Computed values

## Pd₅In (C2/m)
PBEsol results
remark: without LO-TO splitting
highest zone-center phonon: 220 cm-1

## AsS (Cmc21), at 4.5 GPa
PBEsol+D3 results
calculated band gap: 0.00 eV
observed: AsS (α-realgar, P21/c) at ambient pressure: band gap 2.4 eV

## Zr3PtNiMnAl3 (P-6)
r²SCAN results
density: 7.434 g/cm³
mean distance to the nearest neighbour: 2.571 Å
lattice constant a: 7.087 Å
lattice constant c: 3.407 Å
mean distance from the Mn site to its 9 nearest neighbours: 2.670 Å

## HgZnSSe (P2/m)
PET-OMat-S (machine-learned potential) results
formation energy: -0.16 eV/atom

## stannite-type CuMn₂InSe₄, uniaxial [110] strain of -1%
LC-ωPBE results
calculated band gap: 6.43 eV

## InAlPAs (P3m1), +1.5% uniaxial strain along [1-100]
HSE06 results
volume: 24.3 Å³/atom

## BaSrAg₂P₂ (P3̄m1)
MS2 results
remark: doubtful: the gap is so narrow that the bands may be inverted
hole mass (harmonic mean over directions): 0.106 m_e

## CrRuFeGa (F4̄3m)
PBEsol results
volume: 12.2 Å³/atom

## Pb₂CaB₂Se₆ (C2/m)
r²SCAN results
formation energy: -0.64 eV/atom

## V₄TiC₅ (R3̄m), at 6 GPa
PBEsol results
density of states within about 0.2 eV of the Fermi level: 0.410 states/eV per atom

## Cd7BeS6Se2 (P3m1)
HSE06 results
density: 4.769 g/cm³
mean distance to the nearest neighbour: 2.485 Å
lattice constant a: 4.122 Å
lattice constant c: 27.13 Å
mean distance from the Be site to its 4 nearest neighbours: 2.368 Å

## TiReSe₄ (P3̄m1)
LDA results
density of states within about 0.4 eV of the Fermi level: 0.673 states/eV per atom